Computed values

We ran HSE06 on the (0 1 0) face of Sr₄O₃F₂ in C2/m (7.2 Å thin film) and found that its theoretical smallest direct gap is 3.011 eV.

We ran r²SCAN+D3(BJ)-ATM on a neutral F interstitial defect in Hf₃S₅Te in P31m (relative to the pure elements, supercell of 27 atoms) and found that its defect formation energy is -1.83 eV.

We ran LDA on the (1 0 0) face of barium ruthenium phosphide (BaRuP) in P4/nmm (6.0 Å thin film) (remark: doubtful: it includes the strain energy of another functional's geometry) and found that its surface energy is 1.09 J/m².

When the (1 1 0) face of Ru₄CoAl₅ intermetallic in P4/mmm (6.3 Å thin film) is calculated with GGA-PBEsol, the theoretical band gap is 0.00 eV.

When SnTiS₂Se₂ in P-1 is calculated with HSE06+D3(BJ), the theoretical band gap is 0.00 eV.

We ran LDA on a Pb-for-Ge substitution (site 3 of 4) in GeSiC in P1 (on 1 of 8 sublattice sites) and found that its density of states within about 0.4 eV of the Fermi level is 0.153 states/eV per atom.

When the (10-10) face of lead cadmium selenide (PbCdSe₂) in P6₃mc (7.3 Å thin film) is calculated with rSCAN (remark: doubtful: it includes the strain energy of another functional's geometry), the surface energy is 0.16 J/m².

We ran r²SCAN+SOC on the (0 1 0) face of tantalum molybdenum silicide (TaMoSi) in Ima2 (12.0 Å thin film) and found that its density of states within about 0.2 eV of the Fermi level is 0.723 states/eV per atom.

We ran optB88-vdW on the (0001) face of FeCo₄ intermetallic in R-3m (12.0 Å thin film) and found that its net moment is 1.90 μB per atom.

When a film, in (001) orientation, of Rh₃Ni₄ intermetallic (parent-cubic {100} orientation, with a thickness of about 12 Å) is calculated with LDA, the theoretical band gap is 0.00 eV.

When a Hf-for-Zr substitution in ZrAl₃ intermetallic in C2/m (on 1 of 8 sublattice sites) is calculated with r²SCAN, the density of states within about 0.4 eV of the Fermi level is 0.245 states/eV per atom.

When a sheet of TeSe2 in R-3m (5 layers) is calculated with HSE06+D3, the electron affinity is 5.20 eV.

We ran r²SCAN on a neutral Ca vacancy in Ca₄RhPd₃ intermetallic in P4/mmm (32-atom host supercell) and found that its density of states within about 0.4 eV of the Fermi level is 0.397 states/eV per atom.

We ran r²SCAN+D3(BJ) on the (1 0 0) face of sodium aluminum silicide (NaAlSi) in P4/nmm (8.2 Å thin film) (remark: doubtful: it includes the strain energy of another functional's geometry) and found that its surface energy is 0.85 J/m².

We ran HSE06 on a neutral Mn vacancy in MnSe₂O₅ in C2/c (32-atom host supercell) and found that its theoretical widest gap near the Fermi level is 2.331 eV, its theoretical gap between filled and empty levels is 2.331 eV, its net spin moment of the cell is 13 μB and its largest spin moment on one atom is 4.425 μB.

We ran r²SCAN on the (10-10) face of rhodium palladium arsenide (RhPdAs) in P-62m (11.1 Å thin film) and found that its mean distance to the nearest neighbour is 2.443 Å, its distance between the film's outermost nuclei is 9.649 Å and its shortest distance between two atoms is 2.366 Å.

When the (1 0 0) face of hafnium molybdenum nitride (HfMoN₂) in Pnma (10.9 Å thin film) is calculated with BLYP, the theoretical band gap is 0.00 eV.

We ran PET-OMat-S (machine-learned potential) on Na₃Ba₃As₂Bi in P-62m and found that its volume is 33.0 Å³ per atom.

When tungsten chromium oxide (WCrO₄) in Cmmm is calculated with mBEEF (remark: not the ground state), the density of states within about 0.4 eV of the Fermi level is 0.192 states/eV per atom, the spin polarisation near the Fermi level is 27.65 % and the largest spin moment on one atom is 2.941 μB.

When the (10-10) face of Ti₂Pt₃Cu₃ intermetallic in R32 (10.1 Å thin film) is calculated with r²SCAN+rVV10, the density of states within about 0.2 eV of the Fermi level is 0.586 states/eV per atom.

When potassium iron nickel chloride (K₂FeNiCl₆) in C2 is calculated with HSE06 (remark: doubtful: it includes the strain energy of another functional's geometry), the energy of mixing from KFeCl3 and KNiCl3 in the C2/m structure is -46.14 meV/atom.

We ran r²SCAN on the (1 0 1) face of Ti₄CoAg intermetallic in P4/mmm (11.3 Å thin film) and found that its density of states within about 0.2 eV of the Fermi level is 0.724 states/eV per atom, its spin polarisation near the Fermi level is 18.88 % and its largest spin moment on one atom is 1.536 μB.

We ran r²SCAN on the (1 0 0) face of Y₃GeC in Cmcm (3.7 Å thin film) (remark: doubtful: the cells may differ in a second way, such as a distortion that only some of them made, so their differences needn't come from the stated change) and found that its surface energy is 1.01 J/m².

When an Ag-for-Mg substitution in magnesium copper phosphide (Mg₂Cu₃P) in P6₃/mmc (on 1 of 12 sublattice sites) is calculated with r²SCAN, the density of states within about 0.4 eV of the Fermi level is 0.193 states/eV per atom.